r2SCAN meta-GGA run on InGaZnO4 in the amorphous phase, Ga atom (bonded to 5 O; 3.93 Å from the defect) at an O vacancy (charge 0; the missing O was bonded to 2 In and 1 Zn; nearest metals Zn at 1.7 Å, In at 1.8 Å, In at 2.2 Å, Zn at 2.7 Å and Zn at 3.1 Å) (remark: not checked against measurements; a learned potential made the glass; with the core hole its sign may differ) finished: initial-state Ga 1s core-level shift (CLS) from the mean Ga binding energy in the defect-free film = 0.04 eV, defect-induced initial-state shift in the Ga 1s binding energy of the same atom = 0.02 eV